| compound | symmetry | case | theory | substitution energy [eV] |
|---|---|---|---|---|
| Pt2Si3 | P63/mmc | point defect Ti_Si (4-fold site), 1/18 substitution | r²SCAN | -0.79 |
| ScNiZn4 | Pmma | point defect Hf_Sc, 1/4 substitution | HSE06 | 0.56 |